| Formula | System | Method | Remark | O 1s XPS binding energy shift vs. the mean over O atoms in the defect-free film [eV] |
|---|---|---|---|---|
| amorphous-phase InGaZnO$_4$ | O atom (neighbours Zn at 1.91 Å (which has 4 O), In at 2.05 Å (5 O), In at 2.07 Å (6 O), Zn at 2.44 Å (4 O); 2.58 Å from the defect) at an O vacancy holding two H (charge 0; as two H on metals; the missing O was bonded to 2 In, 1 Ga and 1 Zn; nearest metals Ga at 2.1 Å, In at 2.2 Å, Zn at 2.3 Å, In at 2.5 Å and Zn at 3.2 Å) | LAK ΔSCF on r2SCAN geometries | not checked against measurements; a learned potential made the glass | -0.81 |